First-principles data

crystal, symmetry, system, functional, result
rhombohedral InS, R3m, "bromine incorporated on the sulfur sublattice, Wyckoff site 3a, (x, y, z) = (0, 0, 0.29), atomic chemical potentials minimizing the defect formation energy", r2SCAN+rVV10 with HSE06 band edges, formation energy with the Fermi level at midgap 0.55 eV
defect chalcopyrite CdAl2Te4, I-4, "Te on Al's site, site 2b at 0 0 0.5, in the growth that favours it most", r2SCAN+rVV10 with HSE06 band edges, "E_f(q = -3, EF = E_VBM) 7.28 eV"
Ag2ZnSnTe3S, Cm, "(010) surface, ending in ZnSnTeS over Ag", r2SCAN+rVV10, workfunction 5.4 eV
orthorhombic SrB₂O₄, Pbcn, "nitrogen incorporated on the oxygen sublattice, Wyckoff position 8d at (0.21, 0.35, 0.15)", r2SCAN with HSE06 band edges, "zero-phonon line energy E_ZPL for capture of an electron by the defect with charge 0 3.83 eV; relaxation energy E_rel (electron capture, initial charge 0) 1.48 eV; mean energy of the phonons coupled to electron capture by a center of charge 0 104 meV; S (Huang–Rhys, lower bound) for e⁻ capture at q = 0 14.2; classical activation energy for non-radiative electron capture by a centre of charge 0 0.94 eV; emission peak energy for radiative electron capture in charge state 0 2.35 eV"